crystal	symmetry	method	remark	E_f [eV/atom]
Ag3CuSe2	Ibam	r²SCAN	-	-0.10
Ba1 La4 Sr4	I4/mmm	PBEsol+D3	doubtful: it includes the strain energy of another functional's geometry	0.21
Co1 Li1 Na1 S2	Cm	PBEsol	-	-0.79
O8 Sb1 V3 Zn2	R3̄m	optPBE-vdW	not the ground state	-1.96
MgCd3S2Se2	Fmm2	r²SCAN	-	-0.96
P2 Pd1 Rh1 Zr4	Pm	PBEsol	-	-1.08
EuCo4P3	P4/mmm	r²SCAN	-	-0.76
Fe2 Ir5 Si1	Pbam	HSE06	not the ground state	-0.43